DFT results

Q: What does HSE06 ΔSCF on r2SCAN+rVV10 geometries give for a surface Mg atom (bonded to 5 O, and to O of the adsorbate; level with the adsorbate-free surface's top heavy atom) beside intact adsorbed H2O on clean MgO(100) surface (surface coverage 0.71 nm⁻²) (remark: its calibration, in a metal, may not carry over)?
A: The core-level Mg 2p3/2 binding energy (from the vacuum level of the adsorbate-free surface, calibrated to one measured line) is 53.79 eV.